Simulation summary

Calculations on ordered W₀.₂₅Mo₀.₇₅N (P3̄m1) (-1% biaxial strain in the (0001) plane) with PBE yield a density of electronic states g(E) within roughly 0.2 eV on either side of the Fermi level of 0.375 states/eV per atom, a strain energy of 4.447 meV atom⁻¹ and a ⟨σ∥⟩ (tension positive) of -7.297 GPa.